Calculated properties

We ran r²SCAN+rVV10 on LuO(IO3) [Pca21] and found that its electrons per atom (filled shells, O 2p) is 4.9 and its band centre from the valence band top (filled shells, O 2p) is -2.86 eV.